Simulation summary

PET-OMat-S (machine-learned potential) predicts that Ni5SiAs (P4/mmm) (-1% uniaxial strain along [001]) (remark: without LO-TO splitting) has an ω_max(Γ) of 317 cm-1.